SnPbHf2O6 in Amm2 by SevenNet-0 (machine-learned potential) -> lowest zone-center optical phonon frequency (negative if imaginary) -47.36 cm-1
Al4P2AsSb in Cm by GFN1-xTB (tight binding) -> lowest zone-center optical phonon frequency (negative if imaginary) 13.24 cm-1
Co2Pd2Fe in R3m by EAM (force field) -> lowest zone-center optical phonon frequency (negative if imaginary) 63.50 cm-1
CdPb4S5 in P-6m2 by PET-OMat-S (machine-learned potential) -> lowest zone-center optical phonon frequency (negative if imaginary) 16.02 cm-1